Compound & Space group & Theory & Remark & Mean density of states in a window of roughly ±0.4 eV centred on E_F [states/eV per atom] \\
\hline
Pd5AuBi2 & I4/mmm & DFT-PBEsol & doubtful & 0.738 \\